Q: What does HSE06 hybrid DFT give for CaPt6B2 [P6/mmm]?
A: The lowest ω_opt(Γ) (< 0 if imaginary) is 76.97 cm⁻¹.

Task: estimate the SevenNet-l3i5 (machine-learned potential) result for cubic In12 Mn1 [Im-3].
Answer: lowest ω_opt(Γ) (< 0 if imaginary) 21.98 cm⁻¹

Q: What does DFT (PBEsol) give for VFe2Ni5 [I4/mmm] (remark: doubtful)?
A: The lowest ω_opt(Γ) (< 0 if imaginary) is 122.9 cm⁻¹.

Q: What does DFT (PBEsol) give for hexagonal Cl3 Cs1 Hf1 [P63/mmc]?
A: The lowest ω_opt(Γ) (< 0 if imaginary) is 32.55 cm⁻¹.

Q: What does MACE-MPA-0 (machine-learned potential) give for monoclinic O8 Sn1 V3 [P2]?
A: The lowest ω_opt(Γ) (< 0 if imaginary) is -142.2 cm⁻¹.

Q: What does r2SCAN meta-GGA give for tetragonal Al3 Mg1 Sr1 [I-4m2]?
A: The lowest ω_opt(Γ) (< 0 if imaginary) is 119.4 cm⁻¹.

Q: What does DFT (PBEsol) give for trigonal Pb1 Se6 Sr5 [P-31m]?
A: The lowest ω_opt(Γ) (< 0 if imaginary) is 50.54 cm⁻¹, the mean electronic dielectric constant ε_∞ is 6.415, the direction-averaged n(0) is 2.533 and the optical birefringence (extraordinary minus ordinary) is 0.066.

Task: estimate the PET-OMat-S (machine-learned potential) result for cubic Cr1 Cu1 Mn2 [Fm-3m].
Answer: lowest ω_opt(Γ) (< 0 if imaginary) 178.2 cm⁻¹

Task: estimate the r2SCAN meta-GGA result for tetragonal F2 I2 Mg1 Rb2 [I4/mmm].
Answer: lowest ω_opt(Γ) (< 0 if imaginary) -221.5 cm⁻¹

Task: estimate the MACE-MPA-0 (machine-learned potential) result for Sc5Ir4Pd [P4/mmm].
Answer: lowest ω_opt(Γ) (< 0 if imaginary) 48.49 cm⁻¹

Q: What does rVV10 give for rhombohedral C4 F6 [R-3m] (+2% biaxial strain in the (0001) plane)?
A: The lowest ω_opt(Γ) (< 0 if imaginary) is -41.54 cm⁻¹.

Q: What does DFT (PBEsol) give for monoclinic Ga1 Na1 P1 [C2/m]?
A: The lowest ω_opt(Γ) (< 0 if imaginary) is 98.50 cm⁻¹.

Task: estimate the DFT-LDA result for cubic Tl1 Y3 [Pm-3m] (-1.5% biaxial strain in the (111) plane).
Answer: lowest ω_opt(Γ) (< 0 if imaginary) 86.73 cm⁻¹

Q: What does HSE06 hybrid DFT give for cubic Cu7 In1 [Fm-3m]?
A: The lowest ω_opt(Γ) (< 0 if imaginary) is 73.59 cm⁻¹.

Q: What does EAM (force field) give for cubic Cu1 Ti3 [Pm-3m]?
A: The lowest ω_opt(Γ) (< 0 if imaginary) is 158.2 cm⁻¹.

Q: What does MACE-MPA-0 (machine-learned potential) give for hexagonal Mn2 Pb1 [P-62m]?
A: The lowest ω_opt(Γ) (< 0 if imaginary) is 23.52 cm⁻¹.

Task: estimate the DFT (PBEsol) result for Y2Cu4Bi5 [I4/mmm].
Answer: lowest ω_opt(Γ) (< 0 if imaginary) -48.29 cm⁻¹

Q: What does MACE-MPA-0 (machine-learned potential) give for Mg3CdZnSeTe4 [Cm]?
A: The lowest ω_opt(Γ) (< 0 if imaginary) is 31.65 cm⁻¹.

Task: estimate the rVV10 result for monoclinic C7H9N [C2/c] (at 1.5 GPa).
Answer: lowest ω_opt(Γ) (< 0 if imaginary) 55.72 cm⁻¹

Task: estimate the DFT (PBEsol) result for rhombohedral La1 O2 Rb1 [R-3m].
Answer: lowest ω_opt(Γ) (< 0 if imaginary) 62.13 cm⁻¹, mean electronic dielectric constant ε_∞ 3.839, direction-averaged n(0) 1.959 and optical birefringence (extraordinary minus ordinary) -0.164

Q: What does Stillinger-Weber (force field) give for Cd5HgSSe5 [R3]?
A: The lowest ω_opt(Γ) (< 0 if imaginary) is 69.50 cm⁻¹.

Task: estimate the DFT (PBEsol) result for orthorhombic Au1 Ca2 Pt1 [Amm2].
Answer: lowest ω_opt(Γ) (< 0 if imaginary) 67.35 cm⁻¹

Task: estimate the AM05 result for trigonal Ba2CN2H2 [P-3m1].
Answer: lowest ω_opt(Γ) (< 0 if imaginary) 45.56 cm⁻¹

Task: estimate the DFT (PBEsol) result for cubic Ba1 Fe1 O6 Sc1 Sr1 [F-43m] (remark: not the ground state).
Answer: lowest ω_opt(Γ) (< 0 if imaginary) 86.90 cm⁻¹